Simulation summary

r²SCAN+rVV10 gives chromium(III) sulfide (Cr$_{2}$S$_{3}$) [R$\bar{3}$c] a magnetic moment per atom of 1.20 μB per atom. r²SCAN+DMFT at 600 K with a fixed double counting, paramagnetic gives NiFeAcGe$_{2}$ [I$\bar{4}$m2] (double counting: fixed, bands: r2scan, kelvin: 600) an energy gap from paramagnetic DMFT of 0.0 eV, a maximum persistent local moment μ$_{loc}$ (one Cartesian component, paramagnetic DMFT) of 1.51 Bohr magnetons and a maximum root-mean-square z component of the instantaneous local moment in DMFT of 2.17 Bohr magnetons.